crystal  symmetry  theory  B$_0$ [GPa]
ordered Zn$_{0.5}$Hg$_{0.5}$Te  P4/mmm, no. 123  MACE-MPA-0 (machine-learned potential)  46
HfWO$_5$  Pmc2$_1$, no. 26  PET-OMAD-S (machine-learned potential)  44